Calculated properties

formula; symmetry; case; method; remark; result
cubic SnBaO3; Pm-3m; lanthanum substitutional on barium (LaBa), on 1 of 8 sublattice sites; GGA-PBEsol; -; "lattice parameter a 4.139 Å; average nearest-neighbor distance at the 12-coordinate dopant site 2.812 Å; relative change in mean atomic volume 1.026 %"
(0 0 1) rutile MnF2 surface; P4_2/mnm; 8.3 Å thick layer; WC; "not the ground state; doubtful: it includes the strain energy of another functional's geometry"; surface energy γ 0.56 J m-2
(11-20) Mo2Nb3Ta surface; P-3m1; 6.8 Å thick layer; GGA-PBEsol; -; calculated bandgap energy 0.00 eV
TiTa3C4; Pm-3m; neutral titanium on the tantalum site (TiTa), 32-atom host supercell; BLYP; doubtful; density of electronic states g(E) within roughly 0.4 eV on either side of the Fermi level 0.324 states/eV per atom
(1 1 0) cubic CsO4Cl surface; F-43m; 8.6 Å thick layer; GGA-PBE; doubtful: the cell's symmetry or starting geometry may have kept it from a lower structure; "mean distance to the closest neighbouring atom 1.776 Å; geometric slab thickness excluding atomic radii 7.972 Å"
(10-10) hexagonal NiSe surface; P6_3/mmc; 15.8 Å thick layer; r²SCAN; -; vacuum work function 5.21 eV
fcc Ir; Fm-3m; -; GGA-PBEsol; -; density of electronic states g(E) within roughly 0.4 eV on either side of the Fermi level 0.994 states/eV per atom
CdMgS2; P3m1; neutral magnesium on the cadmium site (MgCd), 36-atom host supercell; GGA-PBE; -; "avg. 1NN radial relaxation around the defect (+ outward, − inward) -0.087 Å; largest displacement of a host atom 0.097 Å"
(0 0 1) YP surface; Fm-3m; 14.0 Å thick layer; LDA; -; surface energy γ 0.93 J m-2
Na6Cl5Br; C2/m; -; r2SCAN+D4; -; "calculated maximum bandgap in the neighbourhood of the Fermi energy 5.390 eV; calculated energy of the lowest unoccupied state relative to the highest occupied state 5.390 eV"
VMo3N4; P-3m1; -; PW91; -; density of electronic states g(E) within roughly 0.4 eV on either side of the Fermi level 0.441 states/eV per atom
CdZn5; P-6m2; neutral Zn vacancy (site 2 of 3), 24-atom cell, Cd-rich; GGA-PBE; -; ΔEf 0.16 eV